Computed values

[HSE06 on r²SCAN geometries] hexagonal AlN (aluminum nitride) [#186], wurtzite structure, in uniaxial strain normal to (0001), lateral lattice held (remark: not checked against measurements): theoretical strength in uniaxial strain estimated at the r2SCAN peak-stress strain = 41.1 GPa
[LAK] hexagonal PbNb3S6 (lead niobium sulfide) [#193], r2SCAN structure: ⟨vF⟩ = 3.63 ×10⁵ m/s
[rev-vdW-DF2] Al(CH3)3 adsorbed on the Al/Ni-terminated NiAl(110) surface (remark: this method missed its lab check): adsorption energy ΔE_ads (exothermic negative) = -0.91 eV, formation energy relative to Al(s), CH4(g) and H2(g) = 1.10 eV
[r2SCAN] hexagonal SiC [#186], substitutional F on the C site at the Si core of the basal 90° Shockley partial dislocation, 4H polytype, Burgers vector 1/3⟨1-100⟩, line along ⟨11-20⟩, glide plane (0001), core structure: glide set, with the double-period reconstruction, one defect per 12.3 Å of line: shortest bond length of F at the dislocation core in the +1 charge state = 1.71 Å, q_Löwdin(F) at the dislocation core, defect charge q = +1 = -0.44 e, distance r from the core center, most stable site, charge state +1 = 0.7 Å, excess Voronoi volume of its most stable site in the clean dislocation core, for charge state +1 = 2.7 %
[r²SCAN ΔSCF on r²SCAN+rVV10 geometries] bare Ir(111), C atom (bonded to 2 H, O and C; one of 4 alike) of intact adsorbed Si(OEt)4, coverage 0.98 per nm² (remark: not checked against measurements): core-level C 1s binding-energy shift (relative to C bonded to 2 H, O and C in gaseous Si(OEt)4, after adding the adsorbate-free surface's work function) = -0.32 eV, initial-state part of the C 1s shift (relative to C bonded to 2 H, O and C in gaseous Si(OEt)4, after adding the adsorbate-free surface's work function) = 1.83 eV, final-state (screening) part of the C 1s shift (relative to C bonded to 2 H, O and C in gaseous Si(OEt)4, after adding the adsorbate-free surface's work function) = -2.15 eV
[PBEsol ΔSCF on r²SCAN+rVV10 geometries] amorphous SiO2 with 4.1 Si-CH3 groups/nm², C atom (in C4H8O; bonded to H, O and C, and to C of the surface) of reacted butanal (turned into C5H11O (with CH3 from the slab, on Si)), coverage 0.69 per nm² (remark: its lab check passed, but had no case like this; one small patch, and a learned potential made the glass; other products may be lower): C 1s BE (vs. E_vac of the adsorbate-free surface, one-point calibration to experiment) = 291.02 eV
[rev-vdW-DF2] B in place of one Co atom 0.2 Å below the Al/Co-terminated CoAl(110) surface (remark: this method missed its lab check on pure metals; reference state: run without spin, though it may be magnetic): energy of the impurity at this site relative to the same kind of site 4.1 Å deep (negative means more stable here) = -1.39 eV
[RPBE on rescaled PBEsol geometries] cubic Mo [#229], atomic H_ads on the (110) face, unreconstructed, with the step along [1-11], on the vicinal (5 4 -1) surface with terraces 11.5 Å wide, one H per 8.1 Å of step, with H at the step, bonded to 2 Mo of the step's edge and 1 Mo of the step's foot (remark: not checked against measurements): energy relative to the most stable terrace site = 0.06 eV